Crystal  Theory  Remark  Ea for penetration of the sheet from above, from the landing site [eV]  ΔE‡ for upward passage through the sheet, relative to the landing site on the lower face [eV]
Zr single atom + V_S(top) in free-standing 1H-TaS2 monolayer  r2SCAN+rVV10 on rev-vdW-DF2 geometries  not checked against measurements; noisy, as this method makes the sheet falsely magnetic  2.22  2.11
one K atom on free-standing monolayer 1H-MoTe2 with O in place of one Te of the upper face  RPBE on r2SCAN+rVV10 geometries  not checked against measurements  5.12  4.60